Calculated properties

According to DFT-PBEsol, ordered Rb₀.₇₅K₀.₂₅Cl (Pm-3m) has an atomic volume of 34.0 Å³/atom.

According to DFT (r2SCAN), RbO₃Br (R3m) (+1% biaxial strain in the (0001) plane) has an atomic volume of 18.1 Å³/atom.

At the DFT-PBEsol level, Ta₃HfC₄ (P4/mmm) shows an atomic volume of 11.2 Å³/atom.

According to PET-OMAD-S (machine-learned potential), Ti₃NbC₄ (Pm-3m) has an atomic volume of 10.2 Å³/atom.